DFT results

compound; system; functional; remark; dissociation energy at 0 K [eV]
gas-phase dissociation WF5(OiPr)⁺ → WF4(OiPr)⁺ + F; -; ωB97M-V//ωB97X-D3(BJ); "not checked against measurements; the ion is at best metastable"; 1.97
the gas-phase dissociation Sn(iPr)(NMe2)⁻ → Sn(NMe2) + iPr⁻; -; ωB97M-V//ωB97X-D3(BJ); not checked against measurements; 2.92
gas-phase unimolecular decomposition of the HCNH cation to HCN + H⁺; parent molecule: iminomethyl radical; ωB97M-V//ωB97X-D3(BJ); not checked against measurements; 7.20
gas-phase dissociation ZrCl4(PMe3)⁺ → ZrCl3(PMe3)⁺ + Cl; -; ωB97M-V//ωB97X-D3(BJ); not checked against measurements; 2.14